Computed values

formula & space group & system & theory & remark & result \\
\hline
interstitial Nb in amorphous Ti$_{37}$Al$_{27}$C$_{36}$ & - & relaxed from the largest voids, site-averaged & r2SCAN & a learned potential made the glass & μ(Nb) at the saddle point, lowest-barrier hop 0.0 μB; distance from Nb to its nearest atom at the easiest hop's saddle 2.36 Å \\
intermetallic IrAl & Pm-3m, cubic & Nb_Ir at the (110) APB, 1/2[1-11] translation, with the structure then moved off ideal parallel to the fault plane & r2SCAN & - & magnetic moment of Nb far from the fault 1.45 μB \\